First-principles data

Within r2SCAN meta-GGA, the (112) surface of YCu2Ga2 [I4/mmm] is found to have a specific surface energy of 1.41 J/m2. The (10-11) surface of sudburyite (PdSb) [P63/mmc] was studied in r2SCAN meta-GGA, where its specific surface energy equals 0.76 J/m2. AuCu3-type Sn$_{3}$Y(1 1 1) surface was studied in r2SCAN meta-GGA, where its specific surface energy equals 0.44 J/m2. Heusler InCu$_{2}$Sc(3 3 1) surface was studied in r2SCAN meta-GGA, where its specific surface energy equals 1.54 J/m2. Within r2SCAN meta-GGA, the (001) surface of Zr3Cd [P4/mmm] is found to have a specific surface energy of 1.35 J/m2. ReScSi(10$\bar{1}$1) surface [P$\bar{6}$2m, No. 189] was studied in r2SCAN meta-GGA, where its specific surface energy equals 2.17 J/m2. B2 MgY(3 1 0) surface [Pm$\bar{3}$m, No. 221] was studied in r2SCAN meta-GGA, where its specific surface energy equals 1.11 J/m2. Tc$_{2}$HfSb(3 1 1) surface [Fm$\bar{3}$m, No. 225] (another cut) was studied in r²SCAN+rVV10, where its specific surface energy equals 2.62 J/m2. Within r2SCAN meta-GGA, Cu$_{2}$HfSi$_{2}$(1 1 4) surface [I4/mmm, No. 139] is found to have a specific surface energy of 1.46 J/m2. Within r2SCAN meta-GGA, InMgLa(20$\bar{2}$1) surface [P$\bar{6}$2m, No. 189] is found to have a specific surface energy of 0.98 J/m2. Within r2SCAN meta-GGA, the (11-22) surface of alpha-quartz BeF2 [P3121] is found to have a specific surface energy of 0.84 J/m2. Re$_{2}$Lu(1 1 1) surface [Fd$\bar{3}$m, No. 227] was studied in r2SCAN meta-GGA, where its specific surface energy equals 2.55 J/m2. LuNd$_{4}$Li$_{5}$Se$_{2}$S$_{8}$(0 0 1) surface [P$\bar{1}$, No. 2] was studied in r2SCAN meta-GGA, where its specific surface energy equals 0.34 J/m2. antiperovskite SnBa$_{3}$O(2 1 1) surface was studied in DFT (PBE), where its specific surface energy equals 0.49 J/m2. AlMgLa(1 0 1) surface [Imma, No. 74] was studied in r2SCAN meta-GGA, where its specific surface energy equals 1.04 J/m2. Within r2SCAN meta-GGA, Ga$_{2}$Au$_{2}$Y(1 0 3) surface [I4/mmm, No. 139] is found to have a specific surface energy of 0.89 J/m2. Within r2SCAN meta-GGA, Ir$_{3}$Ru$_{3}$Th$_{2}$B$_{4}$(0 2 1) surface [Cmmm, No. 65] is found to have a specific surface energy of 2.15 J/m2. Within r2SCAN meta-GGA, InMgSm(10$\bar{1}$0) surface [P$\bar{6}$2m, No. 189] is found to have a specific surface energy of 1.21 J/m2. Heusler SnNi$_{2}$Sc(1 1 1) surface [Fm$\bar{3}$m, No. 225] (no spin) was studied in r2SCAN meta-GGA, where its specific surface energy equals 1.60 J/m2. Within DFT (PBE), rocksalt SnSe(1 0 0) surface [Fm$\bar{3}$m, No. 225] is found to have a specific surface energy of 0.17 J/m2. Within r2SCAN meta-GGA, Al$_{3}$MoTi$_{4}$(1 1 2) surface [I4/mmm, No. 139] is found to have a specific surface energy of 2.17 J/m2. Within r2SCAN meta-GGA, the (0001) surface of ScMgIn [P3m1] is found to have a specific surface energy of 0.93 J/m2. Within r2SCAN meta-GGA, Os$_{3}$Ni$_{2}$Ti$_{3}$Hf$_{2}$(0 0 1) surface [P4mm, No. 99] (no spin) is found to have a specific surface energy of 2.26 J/m2. Within r2SCAN meta-GGA, Ir$_{2}$RhNb(1 1 0) surface [P4/mmm, No. 123] is found to have a specific surface energy of 3.11 J/m2. Within r2SCAN meta-GGA, Ir$_{2}$YB$_{2}$C(1 1 4) surface [I4/mmm, No. 139] is found to have a specific surface energy of 1.99 J/m2. GaMgCe(20$\bar{2}$1) surface [P$\bar{6}$2m, No. 189] was studied in r2SCAN meta-GGA, where its specific surface energy equals 1.08 J/m2. MoHfB$_{2}$(0 1 3) surface [Amm2, No. 38] was studied in r2SCAN meta-GGA, where its specific surface energy equals 3.25 J/m2. MoZrSi(1 0 2) surface [Pnma, No. 62] was studied in r2SCAN meta-GGA, where its specific surface energy equals 2.56 J/m2. Within r2SCAN meta-GGA, OsNiU(1 0 1) surface [Imma, No. 74] is found to have a specific surface energy of 2.18 J/m2. CuOsSc$_{2}$(3 3 1) surface [Fm$\bar{3}$m, No. 225] was studied in r2SCAN meta-GGA, where its specific surface energy equals 1.80 J/m2. Within r2SCAN meta-GGA, Pd$_{2}$Y(1 1 2) surface [Imma, No. 74] is found to have a specific surface energy of 1.20 J/m2. Within r2SCAN meta-GGA, PbCl2-type BaCl$_{2}$(0 0 1) surface is found to have a specific surface energy of 0.31 J/m2.